Crystal  Space group  System  Method  Remark  Result
HfPtSe3Te  P3m1  (0001) in-plane biaxial strain of +1.5%  LDA (VWN)  -  calculated E_gap 0.00 eV
Al2PSb  R3m  at a pressure of 1 GPa  DFT-PBEsol  without LO-TO splitting  highest-frequency Γ mode without LO–TO splitting 421 cm^-1
PdSnSb  F-43m  -  sX-LDA  -  average DOS within approximately ±0.2 eV of the Fermi level 0.542 states/eV per atom; mean Fermi speed 8.310 10⁵ m/s
Hg6Se5S  C2  -  evGW0@PBEsol  -  calculated E_gap 1.57 eV